Formula; Space group; System; Functional; Remark; Result
NiGd6Te2; P-62m, hexagonal; -; r²SCAN+rVV10; -; net spin moment 5.26 μB per atom
Hf2La2O5S2; I4/mmm, tetragonal; -; r2SCAN meta-GGA; without LO-TO splitting; highest optical phonon frequency at Γ 868 cm⁻¹
AlSbSe4; C2/m, monoclinic; T/K = 300; r²SCAN+rVV10; "metallic, and in good metals electrons carry most of the heat; the lattice part leaves out scattering by electrons, so may be too high"; "lattice thermal conductivity (κl) along [100] 1.4 W m-1 K-1; LTC along the b-axis 9.8 W m-1 K-1; lattice part of the thermal conductivity along c 8.5 W m-1 K-1"
VSrTeO6; P-31c, trigonal; -; r2SCAN meta-GGA; -; "vibrational Helmholtz free energy at 50 K 69 meV/atom; vibrational Helmholtz free energy at 100 K 67 meV/atom; vibrational Helmholtz free energy at 200 K 58 meV/atom; vibrational Helmholtz free energy at 298 K 41 meV/atom; vibrational Helmholtz free energy at 600 K -45 meV/atom; vibrational Helmholtz free energy at 1000 K -215 meV/atom"
sodium triniobate; Pmmn, orthorhombic; -; r2SCAN meta-GGA; -; "vibrational Helmholtz free energy at 50 K 68 meV/atom; vibrational Helmholtz free energy at 100 K 66 meV/atom; vibrational Helmholtz free energy at 200 K 57 meV/atom; vibrational Helmholtz free energy at 298 K 39 meV/atom; vibrational Helmholtz free energy at 600 K -49 meV/atom; vibrational Helmholtz free energy at 1000 K -222 meV/atom"
In2BiSbTe4; P2/m, monoclinic; T/K = 300; r²SCAN+rVV10; -; "intragrain lattice thermal conductivity along a for a grain size of 100 nm 1.2 W m-1 K-1; lattice thermal conductivity along the b axis within a single 100 nm grain 1.4 W m-1 K-1; c-axis lattice thermal conductivity of a single 100 nm grain 1.1 W m-1 K-1"
Sc5Sb3S; P63/mcm; -; r2SCAN meta-GGA; without LO-TO splitting; highest optical phonon frequency at Γ 378 cm⁻¹
Ba3BO3P; P63/mmc, hexagonal; -; r2SCAN meta-GGA; -; "Δa/a (%) per 1% ΔV/V 0.20; per cent change in c-axis length for a unit-cell volume change of 1 per cent 0.60"
ZnAg6F8; R-3, rhombohedral; -; r2SCAN meta-GGA; -; εs 11.7
LaAg3Se3; R-3; electrons; r²SCAN+SOC; -; "peak thermoelectric power factor per relaxation time at 300 K 1.8 ×10¹⁰ W/(m K² s); peak thermoelectric power factor per relaxation time at 600 K 4.9 ×10¹⁰ W/(m K² s); peak thermoelectric power factor per relaxation time at 900 K 8.5 ×10¹⁰ W/(m K² s)"
Ge5Si11; P1; electrons; HSE06+SOC; -; "Seebeck coefficient at 900 K and a carrier concentration of 1e+18 cm⁻³ -608 μV K⁻¹; Seebeck coefficient at 900 K and a carrier concentration of 1e+19 cm⁻³ -443 μV K⁻¹; Seebeck coefficient at 900 K and a carrier concentration of 1e+20 cm⁻³ -251 μV K⁻¹; Seebeck coefficient at 900 K and a carrier concentration of 1e+21 cm⁻³ -94 μV K⁻¹"
WZn2AgO6; P1, triclinic; -; r2SCAN meta-GGA; -; "average on-site force constant of Ag 189 N/m; average on-site force constant of Zn 165 N/m; average on-site force constant of W 596 N/m; average on-site force constant of O 223 N/m"